We ran GGA-PBEsol on a 2D sheet of In6Ga2Se6TeS and found that its alloy formation energy referenced to the corresponding In3GaSe3S and In3GaSe3Te sheets is -0.871 meV per atom.